First-principles data

trigonal MnHgTe2 (P3m1) was studied in vdW-DF2 (remark: not the ground state), where its net spin moment equals 1.24 μB/atom.
trigonal NiLaO6Br (P312) (120° spiral spin structure) was studied in DFT-LDA (remark: doubtful: this method may have relaxed the cell to another structure than the given one), where its net spin moment equals 0.00 μB/atom.
Within PBEsol+SOC, cubic NiCr (Pm-3m) is found to have a net spin moment of 0.00 μB/atom.
Within WC, cubic Hg3MnSe4 (P-43m) (ferromagnetic) is found to have a net spin moment of 0.62 μB/atom.
orthorhombic NiCo (Pmma) (at 20 GPa) was studied in HSE12, where its net spin moment equals 1.30 μB/atom. Measurements on Co0.5Ni0.5 (alloy, Fm-3m) at ambient pressure find a saturation moment per atom of 1.14 μB.
monoclinic Co3WMn (Cc) (at the lattice parameters of TaWCo3) was studied in r2SCAN meta-GGA, where its net spin moment equals 1.37 μB/atom.
Within r2SCAN meta-GGA, tetragonal SnCe2LaO (P4/mmm) is found to have a net spin moment of 0.51 μB/atom.
Within r2SCAN meta-GGA, orthorhombic CrAs2 (Pnn2) is found to have a net spin moment of 0.00 μB/atom.
tetragonal NiPt4Fe5 (P4/mmm) (+0.75% [001] uniaxial strain) was studied in HSE06 hybrid DFT, where its net spin moment equals 1.92 μB/atom.
Within HSE06 hybrid DFT, tetragonal Zn3Mn2Hf (P4/mmm) (remark: not the ground state) is found to have a net spin moment of 1.42 μB/atom.
cubic InRuCaBaO6 (F-43m) (at the lattice parameters of BaCaRuAlO6) was studied in r2SCAN meta-GGA, where its net spin moment equals 0.30 μB/atom.
orthorhombic Mn2BaNP (Cmcm) was studied in HSE06 hybrid DFT (remark: not the ground state; doubtful: the result may owe much to the strain of another method's geometry), where its net spin moment equals 1.26 μB/atom.
rhombohedral Al2MnFe4 (R-3m) (at 2 GPa) was studied in GGA-PBEsol, where its net spin moment equals 1.41 μB/atom.
hexagonal V2WS4Se2 (P-6m2) (at the lattice parameters of WTa2S4Se2) was studied in HSE06+D3(BJ), where its net spin moment equals 0.23 μB/atom.
MnCo2Ni9 (P4/mmm) was studied in GGA-PBEsol, where its net spin moment equals 1.05 μB/atom.
Within r2SCAN meta-GGA, orthorhombic Al4Ir3Co2 (Pmmm) (parallel spins) is found to have a net spin moment of 0.55 μB/atom.
Within r2SCAN meta-GGA, orthorhombic Ni5Fe (Cmmm) (+4.5% [001] uniaxial strain) is found to have a net spin moment of 1.08 μB/atom.
AuCu3-type Pd3Np was studied in mBEEF, where its net spin moment equals 0.00 μB/atom.
Within r2SCAN meta-GGA, cubic Au2MnLi (Fm-3m) (parallel spins) is found to have a net spin moment of 1.08 μB/atom.
Within r2SCAN meta-GGA, tetragonal PdFeSb (P4/nmm) is found to have a net spin moment of 0.95 μB/atom.
Within r2SCAN meta-GGA, orthorhombic HgZn2Co3Zr3 (Amm2) (biaxially strained by -4.5% in the (001) plane, cell otherwise fixed) is found to have a net spin moment of 0.20 μB/atom.
Within HISS, orthorhombic Al3Fe5 (Cmmm) (under uniaxial strain of +1.5% in the [001] direction, other dimensions fixed) (remark: doubtful: the cells may be in different spin or electronic states, so their differences needn't come from the stated change) is found to have a net spin moment of 1.52 μB/atom.
tetragonal CrLaCl2F4 (I4/mmm) was studied in PBEsol+SOC, where its net spin moment equals 0.37 μB/atom.
Gd6UO12 (R-3) was studied in N12, where its net spin moment equals 2.21 μB/atom.